{"compound": "LiAuH2", "space_group": "R-3m", "method": "hybrid DFT (HSE06)", "effective mass of electrons [m₀]": 0.12}
{"compound": "Zr2CuAs2", "space_group": "P63/mmc", "method": "DFT (r2SCAN)", "elastic stiffness c33 [GPa]": 150.6, "elastic stiffness c44 [GPa]": 76.71, "Poisson's ratio νH in the Hill approximation": 0.315, "polycrystalline longitudinal sound velocity [km s⁻¹]": 5.309, "transverse wave speed cT in a polycrystalline solid [km s⁻¹]": 2.760, "ΘD (elastic) [K]": 351.0}